LiMg2Al2PTe4 (P21) by a learned potential, harmonic, on a structure that the potential relaxed and DFT didn't -> lowest Γ-point optical phonon frequency from a machine-learned potential (negative if imaginary) 45 cm⁻¹, maximum phonon frequency at Γ from a machine-learned interatomic potential (no NAC) 436 cm⁻¹, minimum phonon frequency over cell-doubling q-points with a machine-learned interatomic potential (negative values denote imaginary frequencies) 30 cm⁻¹, most negative phonon frequency (MLIP, 0 if no imaginary modes) 0 cm⁻¹, maximum phonon frequency (machine-learning potential) 452 cm⁻¹, mean phonon frequency ⟨ω⟩ (MLIP) 205 cm⁻¹
Sc3V2Mn4N3 (I4/mmm), neutral N monovacancy (v_{N}), N-rich growth conditions by r²SCAN -> energy of formation 4.18 eV
Ti11Mo5N15 (P4mm) by r²SCAN -> K0 306 GPa
HoErReB6 (Pbam), (010) surface by r²SCAN+rVV10 -> surface energy 2.82 J/m^2
ThB2C2 (P4/mbm), dilute Cu solute by r²SCAN -> enthalpy of dissolution per Cu atom 2.19 eV, heat of solution of copper at its solubility limit 2.19 eV, Cu impurity relaxation volume Ω_rel 9.5 Å³, enthalpy of solution at saturation relative to that from the pure element 0.00 eV
Ca6GeO8 (Fm-3m) by r²SCAN -> calculated density 3.53 g/cm3, signed distance to the hull of all other phases (positive above) 71 meV atom⁻¹, atomisation energy per atom 5.56 eV per atom
Hg4ZnTe5 (R3m) by the study of doping limits (r²SCAN+rVV10, against HSE06's band edges) -> EC − EF at the n-type doping limit -0.43 eV, p-type pinning level E_pin − E_VBM -0.53 eV
Heusler Ru2HfSn (Fm-3m) by r²SCANh -> calculated direct band gap 0.38 eV, calculated density 12.73 g/cm3, signed distance to the hull of all other phases (positive above) -185 meV atom⁻¹